First-principles data

1. (2×2)-O_hcp/Ru(0001) at θ_O = 0.25, intact adsorbed SOCl2, surface coverage 0.99 nm⁻²: r2SCAN on r2SCAN+rVV10 geometries (remark: at best metastable, as a reacted form is lower) work function after adsorption 5.09 eV